Calculated properties

KSrScSi$_2$O$_7$ in P2$_1$/c, no. 14 | r2SCAN meta-GGA | field gradient Vzz (K) -2.58 ×10²¹ V/m² | field gradient's asymmetry (K) 0.65 | quadrupole coupling size (K) 3.76 MHz | highest NQR line (K) 2.00 MHz | field gradient Vzz (Sr) -4.27 ×10²¹ V/m² | field gradient's asymmetry (Sr) 0.82
HfZr$_5$Ru$_6$ in Immm, no. 71 | r2SCAN meta-GGA | volume 17.2 Å³/atom